Calculated properties

Within r2SCAN+SOC, VNi in P2$_1$/m, No. 11 is found to have a density of electronic states g(E) within roughly 0.2 eV on either side of the Fermi level of 1.178 states/eV per atom.
V$_4$C$_3$ in C2/m, No. 12 was studied in PBEsol, where its density of electronic states g(E) within roughly 0.2 eV on either side of the Fermi level equals 0.557 states/eV per atom, its VRH shear modulus G equals 147.6 GPa, its modulus of elasticity (Hill average) equals 370.4 GPa, its polycrystalline Poisson's ratio ν (Hill average) equals 0.255, its longitudinal acoustic velocity (polycrystalline average) equals 8.756 km s⁻¹ and its aggregate shear-wave velocity V$_S$ equals 5.022 km s⁻¹.
CoNiCuGa2 in P3m1 was studied in OFR2, where its density of electronic states g(E) within roughly 0.2 eV on either side of the Fermi level equals 0.613 states/eV per atom.
Ti5Ge in Cmmm (on the lattice of Ti5Sn) was studied in PBEsol, where its density of electronic states g(E) within roughly 0.2 eV on either side of the Fermi level equals 1.300 states/eV per atom.
Within HSE06, CrRh$_3$ in Pm-3m, No. 221 (remark: doubtful) is found to have a density of electronic states g(E) within roughly 0.2 eV on either side of the Fermi level of 0.659 states/eV per atom, a spin polarisation of the electronic states near the Fermi level of 14.12 % and a maximum local spin moment of 3.290 μ_B.
A15 Nb$_3$Ge was studied in HSE06, where its density of electronic states g(E) within roughly 0.2 eV on either side of the Fermi level equals 1.154 states/eV per atom.
Measurements on unstrained Ta (Im-3m) find a plasma energy of 6.2 eV. Ta in Im-3m, No. 229 (-1% uniaxial strain along [001]) was studied in PBEsol, where its density of electronic states g(E) within roughly 0.2 eV on either side of the Fermi level equals 1.329 states/eV per atom, its avg. Fermi velocity v$_F$ equals 6.059 10⁵ m/s, its direction-averaged Drude plasma frequency equals 9.125 eV, its bare in-plane plasma frequency ω$_p$,ab equals 9.056 eV, its c-axis Drude plasma frequency equals 9.262 eV and its mean ρ$_0$ × λ over crystal directions equals 4.111 10⁻¹⁶ Ω m².
InCu$_2$Sn$_4$ in R-3m, No. 166 (on the lattice of AgCu2Sn4) was studied in rVV10, where its density of electronic states g(E) within roughly 0.2 eV on either side of the Fermi level equals 0.354 states/eV per atom.
RuAl$_3$ in C2/c, No. 15 was studied in HISS, where its density of electronic states g(E) within roughly 0.2 eV on either side of the Fermi level equals 0.434 states/eV per atom.
Within HSEsol, Ga2AlN2P in P3m1 (+1% biaxial strain in the (11-20) plane) is found to have a density of electronic states g(E) within roughly 0.2 eV on either side of the Fermi level of 0.046 states/eV per atom.
Within r²SCAN, ZnAu$_2$Al in P4/mmm, No. 123 is found to have a density of electronic states g(E) within roughly 0.2 eV on either side of the Fermi level of 0.226 states/eV per atom, an avg. Fermi velocity v$_F$ of 12.47 10⁵ m/s, a direction-averaged Drude plasma frequency of 8.226 eV, a bare in-plane plasma frequency ω$_p$,ab of 8.389 eV, a c-axis Drude plasma frequency of 7.891 eV and a mean ρ$_0$ × λ over crystal directions of 10.18 10⁻¹⁶ Ω m².
Hf$_2$GaBi$_3$ in P-4m2, No. 115 was studied in LDA, where its density of electronic states g(E) within roughly 0.2 eV on either side of the Fermi level equals 0.460 states/eV per atom.
YMgAl$_4$ in F-43m, No. 216 was studied in HISS, where its density of electronic states g(E) within roughly 0.2 eV on either side of the Fermi level equals 0.488 states/eV per atom.
InB$_3$Sb$_2$As$_2$ in Amm2, No. 38 (-1.5% biaxial strain in the (001) plane) was studied in HSE06, where its density of electronic states g(E) within roughly 0.2 eV on either side of the Fermi level equals 0.147 states/eV per atom, its E(ε) − E(0) equals 4.815 meV atom⁻¹ and its mean in-plane normal stress in the tension-positive convention equals -2.562 GPa.
CuO in F-43m, No. 216 (+2.4% uniaxial strain along [110], other dimensions held) was studied in r²SCAN, where its density of electronic states g(E) within roughly 0.2 eV on either side of the Fermi level equals 1.184 states/eV per atom, its avg. Fermi velocity v$_F$ equals 2.786 10⁵ m/s, its E(ε) − E(0) equals 3.931 meV atom⁻¹ and its uniaxial stress (+ tensile, − compressive) equals 4.675 GPa.
Within PBEsol+SOC, VMoO$_2$ in R-3m, No. 166 is found to have a density of electronic states g(E) within roughly 0.2 eV on either side of the Fermi level of 0.640 states/eV per atom.
Within PBEsol, Zr4PdAu in I422 is found to have a density of electronic states g(E) within roughly 0.2 eV on either side of the Fermi level of 1.037 states/eV per atom, a VRH shear modulus G of 29.06 GPa, a modulus of elasticity (Hill average) of 81.38 GPa, an elastic stiffness coefficient c$_{11}$ of 186.4 GPa, an elastic stiffness coefficient c$_{12}$ of 123.4 GPa and an elastic stiffness coefficient c$_{13}$ of 95.93 GPa.
Within r²SCAN, WMoN$_2$ in P3m1, No. 156 is found to have a density of electronic states g(E) within roughly 0.2 eV on either side of the Fermi level of 0.639 states/eV per atom, an avg. Fermi velocity v$_F$ of 3.738 10⁵ m/s, a direction-averaged Drude plasma frequency of 5.149 eV, a bare in-plane plasma frequency ω$_p$,ab of 4.541 eV, a c-axis Drude plasma frequency of 6.187 eV and a mean ρ$_0$ × λ over crystal directions of 9.216 10⁻¹⁶ Ω m².
Within r²SCAN, HfRuCoSi in F-43m is found to have a density of electronic states g(E) within roughly 0.2 eV on either side of the Fermi level of 0.295 states/eV per atom, an avg. Fermi velocity v$_F$ of 4.207 10⁵ m/s, a spin polarisation of the electronic states near the Fermi level of 99.92 %, a maximum local spin moment of 1.109 μ_B, a direction-averaged Drude plasma frequency of 3.184 eV and a mean ρ$_0$ × λ over crystal directions of 22.00 10⁻¹⁶ Ω m².
VH in Cccm, No. 66 was studied in HSE06, where its density of electronic states g(E) within roughly 0.2 eV on either side of the Fermi level equals 0.205 states/eV per atom and its avg. Fermi velocity v$_F$ equals 6.078 10⁵ m/s.
ScIrGa$_2$ in Cmcm, No. 63 (+1.5% uniaxial strain along [010]) was studied in HSE06, where its density of electronic states g(E) within roughly 0.2 eV on either side of the Fermi level equals 0.474 states/eV per atom, its E(ε) − E(0) equals 1.836 meV atom⁻¹ and its uniaxial stress (+ tensile, − compressive) equals 2.279 GPa.
BaRh2P2 in I4/mmm was studied in LDA (VWN), where its density of electronic states g(E) within roughly 0.2 eV on either side of the Fermi level equals 0.693 states/eV per atom.
TaAlCu4 in F-43m was studied in HSE06, where its density of electronic states g(E) within roughly 0.2 eV on either side of the Fermi level equals 0.690 states/eV per atom.
Within HSE06+D3(BJ), Hf$_2$SSe$_2$Te in P3m1, No. 156 (+0.75% uniaxial strain along [11-20]) is found to have a density of electronic states g(E) within roughly 0.2 eV on either side of the Fermi level of 0.132 states/eV per atom, an E(ε) − E(0) of 0.497 meV atom⁻¹ and a uniaxial stress (+ tensile, − compressive) of 0.846 GPa.